First-principles data

formula & space group & system & method & remark & average DOS within approximately ±0.4 eV of the Fermi level [states/eV per atom] \\
\hline
TaPdCu4 & F-43m & V substituting for Ta, 1 in 4 & PBEsol & doubtful: the average over energy may be far from the value at the Fermi level itself, and can even change the other way & 0.546 \\